Calculated properties

The etch step (*N)Si(OH)3 + H2O(g) → *NH + Si(OH)4(g) (H2O breaking the last Si-N back bond; once the site has reacted with 2 H2O) on amorphous Si$_3$N$_4$ functionalized with NH$_2$ (4.3/nm²) and NH (4.3/nm²) (initial coordination shell of the reacting Si: 3 O at 1.62, 1.64 and 1.64 Å plus 1 N at 1.75 Å, scissile bond 1.75 Å, supercell area 1.16 nm²) was studied in rev-vdW-DF2//r²SCAN+rVV10 (remark: not checked against measurements; one patch of a glass that a learned potential made; one site of one small amorphous model; the surface is metastable, as it has a lower form), where its adsorption energy before reaction (negative if bound) equals -0.46 eV.